KLaCl4 (space group P4/mmm, #123) was studied in LDA+SOC, where its shear modulus (Hill average) equals 16.24 GPa, its Young's modulus (Hill average) equals 42.39 GPa, its elastic constant C11 equals 70.04 GPa, its elastic constant C12 equals 38.11 GPa and its elastic constant C13 equals 18.84 GPa.
MoRu4Al3 (space group P4/mmm, #123) was studied in PET-OMAD-S (machine-learned potential), where its shear modulus (Hill average) equals 115.3 GPa, its Young's modulus (Hill average) equals 295.8 GPa, its elastic constant C11 equals 388.9 GPa, its elastic constant C12 equals 148.1 GPa, its elastic constant C13 equals 144.8 GPa and its elastic constant C33 equals 388.5 GPa.